Compound & Symmetry & Method & Volume [Å³/atom] \\
\hline
AgCu$_3$Co$_2$Sn$_2$ & R3m, #160 & MACE-MPA-0 (machine-learned potential) & 14.7 \\